First-principles data

Q: What does DFT (r2SCAN) give for Pd8In2P (palladium indium phosphide) (P4/mmm)?
A: The interband ε2 (0.5 eV) is 40, the interband ε2 (0.75 eV) is 38, the interband ε2 (1 eV) is 51, the interband ε2 (1.25 eV) is 50, the interband ε2 (1.5 eV) is 34 and the interband ε2 (2 eV) is 23.